Ti2RhAl3 (P3m1) | PET-OMat-S (machine-learned potential) | cell volume per atom: 16 A^3/atom